Compound	Symmetry	System	Method	Remark	Surface energy per unit area [J/m²]
LiLuSiO4	Pnma	(001) surface	DFT-r2SCAN	-	1.2
(010)-oriented Be13Cu2Te14 surface	#17	-	r2SCAN+rVV10	-	0.7
(100)-oriented MoYBaKO6 surface	#216	-	DFT-r2SCAN	-	1.0
(101)-oriented ZnSb2 surface	#96	-	r2SCAN+rVV10	perhaps lowered by a distortion	0.6
(140)-oriented ReTaY2B8 surface	#26	-	DFT-r2SCAN	-	2.5
TlSn2Br5	I4/mcm	(114) surface	r2SCAN+rVV10	-	0.2
(101)-oriented GaScTeO6 surface	#102	-	DFT-r2SCAN	-	1.4
(01-12)-oriented HfPb4S6 surface	#167	-	r2SCAN+rVV10	-	0.4
(100)-oriented pseudobrookite-type Ti2MgO5 surface	-	-	DFT-r2SCAN	-	1.0
(01-13)-oriented HgPbSe2 surface	#156	-	r2SCAN+rVV10	-	0.4
(10-12)-oriented Ta3C2N surface	#194	-	DFT-r2SCAN	-	2.6
(331)-oriented BeLiSb surface	#216	-	r2SCAN+rVV10	-	0.9